First-principles data

stannite-type ZnCu2SiTe4, Ti_Zn center, on 1 of 5 sublattice sites / HSE06 hybrid DFT / total spin moment ms of the cell 2 Bohr magnetons / largest local magnetic moment (spin contribution) 1.561 Bohr magnetons
Zn3MgSi2O8 (space group Imm2, No. 44), Al_Mg center, on 1 of 4 sublattice sites / HSE06 hybrid DFT / calculated widest band gap in the vicinity of the Fermi level 4.035 eV / calculated highest occupied to lowest unoccupied eigenvalue gap 0.000 eV
Mo2Nb2S3Se5 (space group Cm, No. 8), two-dimensional crystal, thickness of 2 layers / r2SCAN+rVV10 (remark: doubtful: the gap is so narrow that the bands may be crossed or inverted) / calculated minimum direct band gap 0.166 eV
YCa4Se5 (space group I4/mmm, No. 139), (100) surface plane, 8.2 Å thick film / r2SCAN meta-GGA / avg. NN distance rNN 2.847 Å / slab thickness between the outermost nuclei 6.441 Å / smallest interatomic separation 2.800 Å
Ga3NiSc3Si2 (space group P31m, No. 157), neutral V_Ga center, cell size N_atoms = 27 / TM / near-Fermi-level density of states (DOS, window half-width ≈ 0.4 eV) 0.420 states/eV per atom
In2AlNP2 (space group Imm2), (100) surface, 9.4 Å film / HSE06 hybrid DFT / calculated minimum direct band gap 1.479 eV
ZnAgHf (space group I4mm, No. 107), neutral H_i center, cell size N_atoms = 27 / vdW-DF-C09 / near-Fermi-level density of states (DOS, window half-width ≈ 0.4 eV) 0.688 states/eV per atom
TaNb3Mo (space group P-1), V substituting for Ta, 1 in 6 / BEEF-vdW / near-Fermi-level density of states (DOS, window half-width ≈ 0.4 eV) 1.139 states/eV per atom
InBPAs (space group Pmm2, No. 25), neutral V_B center, relative to the pure elements, supercell of 32 atoms / HSE06 hybrid DFT (remark: doubtful: it includes the strain energy of another functional's geometry) / formation energy E_f 0.51 eV
Hf5In (space group P4/mmm), (110) surface, 8.8 Å film / rev-vdW-DF2 / workfunction 4.11 eV
PdRh5 (space group P4/mmm, No. 123), (110) surface plane, 5.7 Å thick film / HSE06 hybrid DFT / workfunction 4.96 eV
Ni4Pd, (100)-oriented film, ≈7-Å-thick layer, film plane {211} in the underlying cubic frame, outermost Ni exchanged for Pt / DFT (PBEsol) / workfunction 5.38 eV
Cu2Ag3 (space group R-3m, No. 166), Mg_Ag center (next to 12 Ag), on 1 of 21 sublattice sites / r2SCAN+rVV10+SOC / near-Fermi-level density of states (DOS, window half-width ≈ 0.4 eV) 0.284 states/eV per atom
Sn5STe4 (space group R-3m, No. 166), (11-20) surface plane, 6.6 Å thick film / DFT-LDA (remark: doubtful: it includes the strain energy of another functional's geometry) / specific surface energy 0.47 J/m²
Cd2Pr, (10-10)-oriented film, around 9 Å in thickness / DFT-LDA / net magnetic moment μ 0.94 μB per atom
SnLa2Ge2 (space group P4/mbm, No. 127), neutral Sn_Ge center, relative to the pure elements, supercell of 30 atoms / HSE06 hybrid DFT (remark: doubtful: it includes the strain energy of another functional's geometry) / formation energy E_f 0.32 eV
A15 AlMo3, Ge_Mo center, on 1 of 24 sublattice sites / optB88-vdW / near-Fermi-level density of states (DOS, window half-width ≈ 0.4 eV) 0.530 states/eV per atom
IrCaP (space group P2_13, No. 198), Co_Ir center, on 1 of 8 sublattice sites / r2SCAN+rVV10 / substitution energy E_sub 0.90 eV
BiPt4Sb3As4 (space group R3, No. 146) / DFT (PBEsol) / volume per atom 20.4 Å^3/atom
GaZnAsS (space group R3m, No. 160), Ge_Ga center, on 1 of 13 sublattice sites / r2SCAN meta-GGA (remark: doubtful) / substitution energy E_sub 1.94 eV
AuGaS2 (space group Cc), (010) surface, 8.4 Å film / r2SCAN meta-GGA / valence band maximum below the vacuum level 5.90 eV
InMo5V6 (space group Immm, No. 71) / HSE06 hybrid DFT / calculated band-gap energy 0.00 eV
RhSb3Se8 (space group R-3m) / r2SCAN+D3(BJ) / theoretical density 6.122 g/cc / avg. NN distance rNN 2.609 Å / a 7.564 Å / cell length c 18.06 Å / average distance from Se to its 3 nearest neighbors 2.680 Å
TiZr2GeO8 (space group Cmm2, No. 35) / HSE06 hybrid DFT / calculated widest band gap in the vicinity of the Fermi level 3.776 eV / calculated highest occupied to lowest unoccupied eigenvalue gap 3.776 eV